Calculated properties

Q: What does PET-OMat-S (machine-learned potential) give for Al2HfNi2Zr [Amm2] (biaxially strained by +2% in the (001) plane)?
A: The volume is 16 Å³ per atom.